We ran r2SCAN on Si$_{0.56}$Ti$_{0.21}$Ca$_{0.13}$B$_{0.1}$O$_{1.82}$ glass (remark: a learned potential made the glass) and found that its total dielectric constant (electronic + ionic) is 7.331.
We ran r²SCAN+rVV10 on Ti$_{0.6}$Si$_{0.2}$La$_{0.14}$Hf$_{0.06}$O$_{1.93}$ glass (remark: a learned potential made the glass) and found that its harmonic specific heat at 100 K is 0.207 J/g·K, its harmonic specific heat at 150 K is 0.325 J/g·K, its harmonic specific heat at 200 K is 0.418 J/g·K, its harmonic specific heat at 250 K is 0.490 J/g·K, its harmonic specific heat at 300 K is 0.546 J/g·K and its harmonic specific heat at 400 K is 0.620 J/g·K.
We ran a learned potential on Sb$_{0.16}$Te$_{0.437}$Se$_{0.403}$ glass and found that its density is 5.375 g/cm3, its number density is 30.232 atoms/nm³ and its average coordination number Z is 2.479.
When In–Te glass (20 at.% In and 80 at.% Te) is calculated with r²SCAN+rVV10 (remark: a learned potential made the glass), the density is 5.73 g/cm3.